CAM-B3LYP run on InGa3P2As2 in R3m, N substituting for P (next to 3 Ga and 1 In), 1 in 8 (remark: doubtful: the run may have ended in a false, metastable or unconverged electronic or spin state) finished: calculated energy gap between occupied and unoccupied states = 0.000 eV
GGA-PBEsol run on 6H-BaFeO3 in P63/mmc, Br substituting for Fe (site 2 of 2), 1 in 6 finished: a = 5.607 Å, c-axis length = 13.72 Å, average bond length at the dopant site (6 nearest neighbors) = 1.974 Å, atomic volume change ΔΩ/Ω_0 = 2.374 %
GGA-PBEsol run on AuInBi in P3m1, (11-20) surface, 7.0 Å film (remark: doubtful) finished: average DOS within approximately ±0.2 eV of the Fermi level = 0.459 states/eV per atom
WC run on hafnium titanium nitride HfTiN₂ in Pmmn, orthorhombic, (010) slab, t_film = 6.6 Å (remark: doubtful: it includes the strain energy of another functional's geometry) finished: surface formation energy = 1.69 J/m2
HSE run on scandium copper selenide ScCuSe₂ in P3m1, trigonal, (112̄0) slab, t_film = 11.7 Å finished: surface formation energy = 0.52 J/m2
HSE run on intermetallic LaCuIn in P6̄2m, hexagonal, (101̄0) slab, t_film = 6.4 Å finished: average DOS within approximately ±0.2 eV of the Fermi level = 0.804 states/eV per atom
GGA-PBEsol run on barium silver arsenide BaAg₄As₂ in P4₂/mnm, tetragonal, S-on-As substitution (SAs), 1/8 substitution finished: substitutional energy = -0.65 eV
r²SCAN run on tantalum iridium aluminum antimonide Ta₂Ir₂AlSb in I4̄2d, tetragonal finished: mean atomic volume = 19.0 A^3/atom
r2SCAN+SOC run on β-Ti₃Au, Ag-on-Ti substitution (AgTi), 1/24 substitution finished: average DOS within approximately ±0.4 eV of the Fermi level = 0.992 states/eV per atom
r²SCAN run on niobium boride Nb₃B₄ in C2/m, monoclinic, Al-on-B substitution (AlB) (3-fold site), 1/20 substitution finished: average DOS within approximately ±0.4 eV of the Fermi level = 0.290 states/eV per atom
r2SCAN+rVV10 run on intermetallic PtAl₈ in I4/mmm, tetragonal finished: average DOS within approximately ±0.4 eV of the Fermi level = 0.370 states/eV per atom
WC run on intermetallic Cu₃Sn in P6₃/mmc, hexagonal finished: average DOS within approximately ±0.4 eV of the Fermi level = 0.269 states/eV per atom